Simulation summary

crystal, symmetry, case, functional, remark, result, expt.
iron substituting for molybdenum next to one hydrogen adatom in free-standing monolayer 2H-MoS2, -, -, dielectric-dependent range-separated hybrid r2SCAN, such values missed their lab check, trap level Et − Ev (0/-) 1.79 eV; trap depth Ec − Et (0/-) 0.96 eV; position of the 0/-1 defect transition level relative to E_vac -4.87 eV; trap level Et − Ev (-/2-) 3.10 eV; trap depth Ec − Et (-/2-) -0.35 eV; position of the -1/-2 defect transition level relative to E_vac -3.56 eV, -
Al7BN8, Cm, "Ti on the B site, alloy with an ordered atomic arrangement", DD-RSH-CAM, less sure for a partly filled d or f shell; this method missed its lab check, trap level Et − Ev (+/0) 3.41 eV; trap depth Ec − Et (+/0) 2.51 eV; trap level Et − Ev (0/-) 4.81 eV; trap depth Ec − Et (0/-) 1.11 eV, -
4H-SiC, P6_3mc, "C vacancy neighboring Mg on the Si site, at the hexagonal C site and the quasi-cubic Si site, total magnetic moment 1 μB (charge -1) and 0 μB (charge -2), metastable state of charge -1", HSE06, -, trap level Et − Ev (-/2-) 2.83 eV; trap depth Ec − Et (-/2-) 0.31 eV, -
one extra Mo atom in porous carbon-doped silicon oxide (SiCOH) with two methyl groups for each three Si, -, "most stable site in each amorphous cell, cell-averaged", HSE06 on r2SCAN geometries, not checked against measurements; the glass is a bond-switching model, trap level Et − Ev (2+/+) 2.44 eV; trap level Et − Ev (+/0) 4.10 eV, -
Li adsorbed on free-standing single-layer InSe, -, -, rev-vdW-DF2, "a shallow level, mostly set by the cell's size; depends on the cell's size; such values missed their lab check", trap level Et − Ev (+/0) 1.11 eV; trap depth Ec − Et (+/0) 0.35 eV; position of the +1/0 defect transition level relative to E_vac -5.04 eV, -
ZnInGaO4, R3m, Pt on the Zn site, r2SCAN with HSE06 band edges, "spin-orbit coupling matters here, and is left out; less sure for a partly filled d or f shell; an unsure finite-size correction; the host's gap may be too narrow", trap level Et − Ev (3+/2+) 0.48 eV; trap depth Ec − Et (3+/2+) 2.54 eV, -
Sb on Sn's site in free-standing monolayer 1T-SnSe2, -, -, rev-vdW-DF2, such values missed their lab check, trap level Et − Ev (+/0) 0.10 eV; trap depth Ec − Et (+/0) 0.61 eV; position of the +1/0 defect transition level relative to E_vac -6.07 eV; trap level Et − Ev (0/-) 0.64 eV; trap depth Ec − Et (0/-) 0.07 eV; position of the 0/-1 defect transition level relative to E_vac -5.53 eV, -
m-HfO2, -, "O vacancy neighboring Nb on the Hf site, at the O site with 3 Hf neighbors (average distance 2.08 Å), spin moment 0 μB in the +3 charge state and 1 μB in the +2 charge state", DD-r2SCAN, the pair isn't bound at some charges, trap level Et − Ev (3+/2+) 3.44 eV; trap depth Ec − Et (3+/2+) 3.14 eV, -
Ge4Se3S, P-1, "As on the Ge site, ordered alloy, Wyckoff position 2i with 1 S and 2 Se neighbors at an average distance of 2.53 Å", DD-RSH-CAM, this method missed its lab check, trap level Et − Ev (+/-) 0.91 eV; trap depth Ec − Et (+/-) 0.50 eV, -
romarchite (SnO), -, W on the Sn site, r2SCAN+rVV10 with HSE06 band edges + a hydrogenic model with r2SCAN's band mass, "an unsure finite-size correction; spin-orbit coupling matters here, and is left out; less sure for a partly filled d or f shell; this method missed its lab check", trap level Et − Ev (2+/+) 0.23 eV; trap depth Ec − Et (2+/+) 0.04 eV; trap level Et − Ev (+/0) 0.26 eV; trap depth Ec − Et (+/0) 0.01 eV, -
O on an outer site of N in free-standing monolayer MoSi2N4, -, -, rev-vdW-DF2, depends on the cell's size; such values missed their lab check, trap level Et − Ev (0/-) 1.98 eV; trap depth Ec − Et (0/-) -0.21 eV; position of the 0/-1 defect transition level relative to E_vac -3.60 eV, -
c-Si, -, "substitutional Be impurity, most stable configuration of each charge state", HSE06, the spin is unsure, trap level Et − Ev (0/-) 0.09 eV; pressure derivative of the (0/-1) level position above the valence-band maximum -4 meV/GPa; pressure derivative of the (0/-1) level depth below the conduction-band minimum -13 meV/GPa, "Si (Fd-3m): defect level above the valence band 0.42 eV (for Be, acceptor)"
rutile SnO2, P4_2/mnm, C on the O site, HSE06, the host's gap may be too narrow, trap level Et − Ev (4+/3+) 2.05 eV; trap depth Ec − Et (4+/3+) 0.81 eV, -
monoclinic ZrO2, -, P in an interstitial position, r2SCAN with HSE06 band edges, a lower state may be missing; the host's gap may be too narrow, trap level Et − Ev (3+/+) 3.05 eV; trap depth Ec − Et (3+/+) 2.15 eV; trap level Et − Ev (+/-) 4.01 eV; trap depth Ec − Et (+/-) 1.19 eV; trap level Et − Ev (-/3-) 4.26 eV; trap depth Ec − Et (-/3-) 0.95 eV, -
an adatom of O on free-standing monolayer 1T-PtS2, -, -, rev-vdW-DF2, such values missed their lab check, trap level Et − Ev (0/-) 2.14 eV; trap depth Ec − Et (0/-) -0.38 eV; position of the 0/-1 defect transition level relative to E_vac -4.42 eV, -
α-Si3N4, -, Ag in an interstitial position, r2SCAN with HSE06 band edges, a lower state may be missing; less sure for a partly filled d or f shell; a charge may not be stable; the host's gap may be too narrow, trap level Et − Ev (+/0) 4.89 eV; trap depth Ec − Et (+/0) 1.24 eV; trap level Et − Ev (0/-) 5.01 eV; trap depth Ec − Et (0/-) 1.12 eV, -